When BeScF5 [I-4] is calculated with DFT-HSE06, the calculated band gap is 9.12 eV. We ran DFT-HSE06 on thallium tungstate [P-3m1] and found that its calculated band gap is 4.02 eV. We ran GW (G0W0 from r2SCAN) on ScCl3 [P63/mcm] (start: r²SCAN) and found that its calculated band gap is 5.90 eV. When MgZnSi [P4/nmm] is calculated with DFT-r2SCAN, the calculated band gap is 0.00 eV. When zinc tetracyanoplatinate [I-4m2] is calculated with DFT-HSE06, the calculated band gap is 3.79 eV. As measured, Sb2O3 (phase not stated) has a band gap of 4.2 eV. We ran DFT-HSE06 on antimony trioxide [Pmn21] and found that its calculated band gap is 3.71 eV. When K3Cu3P2 [R-3m] is calculated with DD-r2SCANH with spin-orbit coupling, the calculated band gap is 2.26 eV. We ran DFT-HSE06 on K2HfSe3 [P-31m] and found that its calculated band gap is 2.75 eV. We ran DFT-HSE06 on ScTeCl [Cmcm] and found that its calculated band gap is 0.90 eV. When Ca2ScSbO6 [R3] is calculated with DFT-r2SCAN, the calculated band gap is 4.73 eV. When RuIrBeB2 [I4mm] is calculated with r2SCAN+rVV10, the calculated band gap is 0.00 eV. As measured, PbO (phase not stated) has a band gap of 2.8 eV. We ran DFT-r2SCAN on lead(II) oxide [Ibam] and found that its calculated band gap is 2.36 eV. We ran DFT-HSE06 on SiCN [Pbcn] and found that its calculated band gap is 1.86 eV. When ordered In0.5Al0.5S [C2/c] is calculated with DFT-HSE06, the calculated band gap is 1.14 eV. We ran HSE06+D3 on AgHg2GaTe4 [Cm] and found that its calculated band gap is 0.38 eV. When TlGeClF2 [P21/m] is calculated with DFT-HSE06, the calculated band gap is 4.32 eV. We ran DFT-HSE06 on Ba4CaO5 [I4] and found that its calculated band gap is 3.60 eV. We ran DFT-HSE06 on AgGdTe2 [P3m1] and found that its calculated band gap is 1.73 eV. When Zn2GaAsTe2 [Imm2] is calculated with r2SCAN+rVV10, the calculated band gap is 1.09 eV. When LiTl2YCl6 [R-3] is calculated with r2SCAN+rVV10, the calculated band gap is 4.59 eV. We ran r2SCAN+rVV10 on Cs2NaPS4 [C2] and found that its calculated band gap is 3.17 eV. When YBiCu2S4 [P3m1] is calculated with DFT-HSE06, the calculated band gap is 1.37 eV. When LiInGe2Se4 [C2/m] is calculated with r2SCAN+rVV10, the calculated band gap is 0.15 eV. When K2BaBiH [P4/mmm] is calculated with DFT-HSE06, the calculated band gap is 1.00 eV.